Computed values

- CsBiS2 (R-3m): HSE calculated band gap 1.96 eV; vs measured: CsBiS2 (γ): band gap = 1.1 eV
- Co2Ni3 (R-3m): r²SCAN calculated band gap 0.00 eV
- Y2SnAt2 (R-3m): HSE calculated band gap 0.35 eV
- monoclinic SrAg2MnBr8 (strontium silver manganese bromide) (P2/m): HSE calculated band gap 0.00 eV
- SrCaMnTe3 (Cmcm): HSE calculated band gap 2.17 eV
- Cs2CdBr3Cl (Immm): HSE calculated band gap 3.77 eV
- monoclinic Cs3Sm2TbSe6 (cesium samarium terbium selenide) (C2/m): HSE (remark: 4f levels left out) calculated band gap 2.55 eV
- Ba3ZnTiWO9 (P63mc): HSE calculated band gap 4.41 eV